formula & space group & functional & formation energy from the elements [eV atom⁻¹] \\
\hline
monoclinic Ac$_{2}$CsCuSe$_{4}$ & No. 11 & r2SCAN+rVV10 & -1.74 \\
tetragonal AuNdPd$_{2}$ & No. 123 & r²SCAN & -0.77 \\
tetragonal Pd$_{4}$Se & No. 114 & GGA-PBE & -0.15 \\
tetragonal AgCs$_{2}$F$_{6}$Mg & No. 123 & r²SCAN & -2.76 \\